Calculated properties

## ordered SrHf0.5Ti0.5O3 [#87], -0.5% biaxial strain parallel to (001)
PBEsol results
unit-cell parameter a: 5.572 Å
c: 8.067 Å
crystallographic density Dx: 6.597 g/cc
mean NN distance: 2.092 Å
shortest bond length from Ti to its first coordination sphere: 1.951 Å
maximum distance from Ti to its first-shell neighbors: 1.972 Å

## AlPtRhFe [#47], [010] axis strained uniaxially by +2%
PBEsol results
unit-cell parameter a: 3.346 Å
unit cell dimension b: 4.075 Å
c: 3.984 Å
crystallographic density Dx: 11.64 g/cc
mean NN distance: 2.601 Å
shortest bond length from Pt to its first coordination sphere: 2.601 Å

## GdKSiS4 [#11]
PBE+U results
unit-cell parameter a: 6.471 Å
unit cell dimension b: 6.627 Å
c: 8.752 Å
conventional unit cell angle β: 107.1 °

## ReMoS4 [#187]
rev-vdW-DF2 results
unit-cell parameter a: 3.175 Å
c: 12.14 Å
crystallographic density Dx: 6.428 g/cc
mean NN distance: 2.408 Å